DFT (PBEsol) predicts that Ta$_{3}$NbRu$_{4}$ (Pmmm) (external pressure of 3 GPa) has a density of states within about 0.2 eV of the Fermi level of 0.834 states/eV per atom.

DFT (PBE) gives BaSi (Cmcm) a density of states within about 0.2 eV of the Fermi level of 0.319 states/eV per atom and a mean Fermi velocity of 3.000 10⁵ m/s.